When the reaction O-H* + Ti(OiPr)4 → O-Ti(OiPr)3* + iPrOH (first ligand exchange) on hydroxylated monoclinic HfO2(-111), with 2.3 terminal OH, 2.3 bridging OH and 2.3 H2O per nm² (1.31 nm² cell) is calculated with r2SCAN+rVV10, the TS distance between the H and O atoms that become bonded is 1.25 Å, the TS distance between the Ti and O atoms that become bonded is 2.01 Å, the TS bond length of the O–H bond that is cleaved is 1.18 Å, the TS bond length of the Ti–O bond that is cleaved is 2.01 Å and the lower-bound estimate of the transition structure's imaginary frequency is 572 cm^-1.